Calculated properties

* orthorhombic AlGa3InSb5 (Imm2, no. 44): GGA-PBE lattice constant a 4.460 Å, unit-cell parameter b 4.461 Å, c-axis length 31.48 Å, calculated density 5.089 g cm⁻³, average nearest-neighbor distance ⟨dNN⟩ 2.716 Å